First-principles data

w-AlN, lithium–vacancy defect pair (LiAl–VN), charge 0, spin 1/2, about Cs symmetry, nucleus: Al with 4 N at 1.88 to 1.91 Å, 3.0 Å from the atom with the most spin, mean of 2 alike by r2SCAN on HSE06 geometries (remark: the isotropic part lacks core polarization) → a_iso(²⁷Al) 7.16 MHz, b(²⁷Al) = (A∥ − A_iso)/2 0.53 MHz
alpha-Al2O3 (space group R-3c), Ga on Al's site next to Hf on Al's site, charge 0, spin 1/2, about C3 symmetry, nucleus: Al with 6 O at 1.84 to 1.99 Å, 3.37 Å from the atom with the most spin, mean of 3 alike by r2SCAN on HSE06 geometries (remark: this charge is never the stable one; the isotropic part lacks core polarization) → a_iso(²⁷Al) 4.24 MHz, b(²⁷Al) = (A∥ − A_iso)/2 0.45 MHz